Computed values

hybrid DFT (HSE06) gives WRh3Al2 (101) (space group P4/mmm) (11.0 Å film) a theoretical VBM–CBM gap of 0.00 eV.

optB86b-vdW gives Bi substituting for Te in AgAlTe2 (space group I-42d) (1 in 16) a total spin moment ms of the cell of 0.995 Bohr magnetons and a largest on-site spin moment of 0.332 Bohr magnetons.

PET-OMat-S (machine-learned potential) predicts that Ag3MnF7 (space group Cm) has a volume per atom of 15.0 Å³ per atom.

DFT (PBEsol) gives Co(Cr) (8-fold site) in Cr5Ge3C (space group P63/mcm) (1 in 20) a substitutional energy of -0.22 eV.

PET-OMat-S (machine-learned potential) predicts that Ru2NiCu5 (11-20) (space group P3m1) (5.1 Å film) has a surface energy σ of 1.94 J/m2.

DFT (PBEsol) gives a 2D slab of ordered WS1.5Se0.5 (space group Pc) (2 layers) (remark: doubtful) a CBM depth below vacuum of 3.54 eV.

r2SCAN+rVV10 predicts that Mo(Cr) in Ba2ZrCrO6 (space group Fm-3m) (1 in 4) has a substitutional energy of -2.06 eV.

r2SCAN+SOC predicts that YAu2In (11-20) (space group P63/mmc) (9.4 Å film) (remark: doubtful: it includes the strain energy of another functional's geometry) has a surface energy σ of 1.11 J/m2.

PET-OMat-S (machine-learned potential) predicts that YMoN3 (100) (space group Ama2) (11.2 Å film) has a surface energy σ of 1.15 J/m2.

MACE-MPA-0 (machine-learned potential) gives HfAuN (space group I4/mmm) (remark: without LO-TO splitting) a highest phonon wavenumber at q = 0 (without LO–TO splitting) of 568 cm⁻¹.

hybrid DFT (HSE06) predicts that CoPt5 (space group Amm2) has a largest on-site spin moment of 2.496 Bohr magnetons.

DFT (LDA) gives CoAl5 (space group P-3m1) a D(E) averaged from about 0.2 eV below to about 0.2 eV above EF of 0.481 states/eV per atom, a spin polarisation in the vicinity of the Fermi level of -12.44 % and a largest on-site spin moment of 0.466 Bohr magnetons.